First-principles data

r2SCAN+rVV10 predicts that In-doped polar orthorhombic ZrO2 (Pca2₁) with In on 6.25% of cation sites and charge-compensating vacancies on 1.56% of O sites ((001) film at 0% biaxial strain, one quasi-random Zr30In2O63 cell, lowest unconstrained path found for polarization reversal in 32 formula units) (remark: not checked against measurements; its saddle is one of uniform reversal) has a barrier height for polarization switching of 30.7 meV per formula unit.
PBEsol predicts that the band of the symmetric Si-C stretch of CH3 bonded to Si (one mode per cell) at the reacting site after the step N-H* + SiMe3(NMe2) → N-SiMe3* + HNMe2 on aminated monoclinic HfO2(001), with 3.8 bridging NH2 and 3.8 bridging OH per nm² (1.1 nm² cell) (remark: the product may have lower forms) has an average bond length for the stretching mode of 1.876 Å.
r²SCAN gives an O atom (bonded to 3 In and 1 Zn; 3.86 Å from the defect) at interstitial H (charge +1; as a hydroxyl; nearest metals Zn at 2.5 Å, In at 2.6 Å, In at 2.6 Å, In at 3.0 Å and Zn at 3.2 Å) in amorphous indium zinc oxide with an atomic In:Zn ratio of 5:1 (remark: not checked against measurements; a learned potential made the glass; without the cell's charged background, about 0.2 eV higher per unit of positive charge; with the core hole its sign may differ) an O 1s XPS binding energy shift (initial-state approximation) referenced to the mean of all O sites in the defect-free film of -0.06 eV and an O 1s binding energy shift in the initial-state approximation, relative to the same atom without the defect of 0.11 eV.
HISS + one-dimensional multiphonon theory with HSE06 coupling gives substitutional C on the Si site adjacent to substitutional C on the Si site (CSi–CSi) in beta-Si3N4 (net spin 0 μB at charge 0 and 1 μB at charge -1, in a metastable form at charge -1) (remark: one charge is never the lowest (negative U); the pair isn't bound at some charges; such values missed their lab check badly, and real capture can be far faster) a direct multiphonon-emission cross section for conduction-band electron capture at 300 K, q = 0 of 6.5e-21 cm².
RPBE on r2SCAN geometries predicts that the recoil ejection of Cl from the surface of Si(100)(2×1) with H–Si–Si–H dimers after taking up 5.1 × 10¹⁴ HCl/cm² (kick along the outward normal to the Cl atom, which has 1 Cl-Si bond to the surface and is outermost, 1.18 nm² cell at 0 K) (remark: the same calculation in r2SCAN missed its lab check on differences between elements' cohesive energies) has an unrelaxed removal energy of neutral Cl (all atoms fixed) of 4.15 eV.
r²SCAN gives interstitial Pt (Pt_{i}) in HfZrO4 in P21 (an ordered alloy) a Bader charge on Pt for defect charge state q = +4 of 1.45 e, a Bader charge on Pt for defect charge state q = +2 of 0.74 e, a Bader charge on Pt for defect charge state q = 0 of 0.00 e and a Bader charge on Pt for defect charge state q = -4 of -1.40 e.
PBEsol ΔSCF on r2SCAN+rVV10 geometries predicts that a C atom (bonded to 3 H and O; one of 3 alike) of intact adsorbed Si(nPr)(OMe)3 on adsorbate-free Mo(110) (coverage 0.65 per nm²) (remark: its lab check passed, but had no case like this; at best metastable, as a reacted form is lower) has a C 1s BE (vs. E_F, one-point calibration to experiment) of 286.59 eV.
transition-state theory on HSE06-D3(BJ)//r2SCAN+rVV10 predicts that the reaction PH2C(CH3)3(g) → PHC(CH3)3* + H* (dissociative adsorption; PHC(CH3)3 goes to the Ge rest atom and H to the Ge adatom) at an adatom and the nearest rest atom (bare Ge and bare Ge) on clean Ge(111)-2×2 adatom surface (1.66 nm² cell) (remark: r2SCAN+rVV10 missed its lab check on barriers) has a log₁₀ of the first-order rate constant for reaction from the adsorbed state, in s⁻¹, at 300 °C of 8.5, a log₁₀ of the first-order rate constant for reaction from the adsorbed state, in s⁻¹, at 400 °C of 9.2 and a log₁₀ of the first-order rate constant for reaction from the adsorbed state, in s⁻¹, at 500 °C of 9.7.
r²SCAN gives the V_Al–S complex in AuAl2 in Fm-3m (S next to 4 Au and 6 Al) a d_min(S-Au) of 2.66 Å, a d_min(S-Al) of 3.09 Å and an off-centre distance of sulfur from the closest ideal aluminum site (vacated) of 0.00 Å.
r2SCAN + one-dimensional multiphonon theory with HSE06 coupling predicts that substitutional Ag on the Zn site adjacent to a vacancy on the Zn sublattice (AgZn–VZn) in wurtzite ZnO in P63mc (net spin 1 μB at charge 0 and 0 μB at charge -1) (remark: depends on the cell's size; from an extrapolated curve; such values missed their lab check badly, and real capture can be far faster) has a direct multiphonon-emission cross section for conduction-band electron capture at 300 K, q = 0 of 6.6e-21 cm².
RPBE on rescaled r2SCAN geometries gives an extra O atom in amorphous Ru80P20 (in one cell, at the highest saddle of the easiest endless path, with nearby atoms Ru 1.99, Ru 2.02, Ru 2.03, Ru 2.20, Ru 2.32 Å away, without zero-point energy) (remark: not checked against measurements; for H in metallic glasses such barriers are mostly above the measured ones; a learned potential made the glass) a per-atom permeation barrier with respect to gaseous triplet O2 of 1.09 eV and a diffusion energy barrier of 1.16 eV.
r2SCAN+rVV10 gives the etch step (*O)3Si(OH) + HF(g) + NH3(g) → (*O)3SiF + H2O(g) + NH3(g) (HF replacing OH, with NH3 as the proton's relay) on OH-covered SiO2 (101) surface (α-cristobalite model) with 4.9 (Si-O)3Si-OH groups per nm² (1.63 nm² cell) (remark: a proton is already shared or passed in the adsorbed state; other bonds change too) a zero-point energy correction to the co-adsorption energy of the reactant pair before reaction of 0.27 eV.
r2SCAN+rVV10 with PBEsol's Born charges and ε∞ gives a (110) superlattice of rock-salt MgO and ZnO (2 and 2 cation planes in turn, stress-free, space group Pmmn, pseudocubic axes a ≤ b, single domain at 0 K and fixed strain) (remark: not checked against measurements; r2SCAN+rVV10 misses the rise in permittivity seen in real (Be,Mg)O films) a mean static dielectric constant ε_0 of 14.7, a static k value (out of plane) of 13.7, an ε_a(0) of 14.9, a static relative permittivity along the b axis of 15.0 and a static permittivity parallel to the c axis of 14.3.
ωB97M(2) with measured sublimation enthalpies gives the net reaction WF6(gas) + 3 CH3CH(CH3)OH(gas) → W(solid) + 3 CH3C(CH3)O(gas) + 6 HF(gas) (remark: the same calculation in ωB97M-V missed its lab check) a reaction enthalpy ΔH at T = 298 K of 4.04 eV.
PBEsol on HSE06 geometries predicts that substitutional P on the Si site adjacent to substitutional P on the Si site (PSi–PSi) in sinoite (Si2N2O) (charge +1, spin 1/2, about C1 symmetry, nucleus: P with 1 O at 1.50 Å and 3 N at 1.66 Å, part of the defect, 3.44 Å from the atom with the most spin) (remark: this charge is never the stable one) has a Voronoi spin population of the atom of 0.017 electrons.
ωB97M(2) with measured sublimation enthalpies predicts that the reaction Cu(acac)2(g) + 2/7 (CH3)3CNH2(g) → Cu(s) + 2 CH3CHO(g) + 16/7 CH3CCH(g) + 2/7 CO(g) + 2/7 NO(g) + 5/7 O2(g) (acac: acetylacetonate) (remark: the same calculation in ωB97M-V missed its lab check) has a reaction enthalpy ΔH at T = 298 K of 8.34 eV.
RPBE-D3(0) on r2SCAN+rVV10 geometries gives one Si atom on free-standing pristine monolayer h-BN (remark: r2SCAN+rVV10 missed the one such barrier measured; bonds of the sheet break open; the atom probably desorbs more easily than it passes; assumes that the spin changes freely; partly strain, at r2SCAN+rVV10's lattice constant) an energy barrier from its landing spot through the sheet to the opposite side of 4.94 eV.
harmonic transition-state theory on rev-vdW-DF2 predicts that the surface reaction MoI4* → MoI3* + I* on silicon-terminated tetragonal MoSi2(112) precovered with 4.0 N(CH3)2/nm² (1.24 nm² cell) (remark: this method missed its lab check on clean surfaces' barriers; the saddle has no imaginary mode on a rigid slab; the layer rearranges into a higher form than its reference, and a lower one may exist; may be too fast, as any rise to the separated fragments isn't counted) has a log10 of the reactive sticking coefficient at 300 °C, neglecting site blocking by the layer of -9.1.
LDA predicts that a bilayer of MoSiGeN4 (N-Si-N-Mo-N-Ge-N from the bottom) in AbBcBbA CaAbAaC stacking (sites lettered from the bottom, anions in capitals) (remark: not checked against measurements) has a valence band edge referenced to the upper vacuum level of -5.900 eV and a CBM vs. vacuum (top surface) of -5.238 eV.
rev-vdW-DF2 predicts that an ordered monolayer of the phosphonic acid C2H7O3P (R-PO(OH)2 → RPO3H* + H*, R = ethyl, H* on a surface anion) on pristine (10-10) face of GaN (3.04 molecules per nm², 1 per cell) (remark: not checked against measurements; protons moved, so the layer isn't quite the equation's product) has a reaction energy per molecule relative to the uncoated surface and gas-phase molecules (negative = favorable) of -5.32 eV and an area-normalised energy of reaction between the uncoated substrate and the vapour (negative when exothermic) of -16.2 eV/nm².
HSE06 predicts that substitutional Y on the Al site adjacent to a N interstitial (Y_{Al}–N_{i}) in wurtzite AlN (charge 0, spin 1/2, about Cs symmetry, nucleus: Al with 4 N at 1.90 to 1.92 Å, 2.96 Å from the atom with the most spin) has a ²⁷Al C_Q of 2.18 MHz, an EFG asymmetry parameter η of 0.89 and a Voronoi spin population of the atom of -0.002 electrons.
r2SCAN+rVV10 gives the reaction Zn* + 2 F* + 2 Sn(acac)2(g) → Zn vacancy + Zn(acac)2(g) + 2 SnF(acac)(g) at a top Zn atom (originally bonded to 5 F) on ZnF2(101) (1.32 nm² cell) (remark: this method missed its lab check on which materials etch) a net reaction energy per atom removed of 2.16 eV.
r2SCAN ΔSCF on r2SCAN+rVV10 geometries predicts that a surface Si atom (bonded to 3 Ni, and to N of the adsorbate; 0.3 Å above the adsorbate-free surface's top heavy atom) beside intact adsorbed Ta(NtBu)(NEt2)3 on clean NiSi(010) surface (indexed in Pnma with b as the shortest axis) (coverage 0.44 per nm²) (remark: its lab check passed, but had no case like this; the thin slab distorts; the surface is metastable, as it has a lower form) has a Si 2p3/2 BE (vs. E_F, one-point calibration to experiment) of 100.00 eV, an E_B(Si 2p3/2) − E_B(substrate Si 2p3/2) of 0.43 eV, an initial-state component of the Si 2p3/2 binding energy shift with respect to the substrate line of 0.41 eV and a Si 2p3/2 XPS shift due to final-state effects, measured from the substrate's own peak of 0.02 eV.
DD-r2SCAN predicts that Al on Si's site next to Cl on C's site in 4H-SiC in P63mc (in its lowest form at each charge) (remark: not checked against measurements) has a relaxation volume in charge state 0 of 14.6 Å^3, a rate of change of formation energy with (001) in-plane biaxial tensile strain at charge 0 of -455 meV/%, a minimum ∂E_form/∂ε over orientations, uniaxial tension along [100] with lateral relaxation, charge state 0 of -196 meV/% and a strain derivative of the defect formation energy for uniaxial stress along [100] (tensile strain positive), charge state 0, maximum over defect orientations of -151 meV/%.